First-principles data

Formula	Space group	Method	Result
KIn3Sb2Te2	P-4m2, #115	DFT (PBEsol)	V/N 38.9 Å3/atom
Fe2AlSi	P4/mmm, #123	hybrid DFT (HSE06)	incompressibility 239 GPa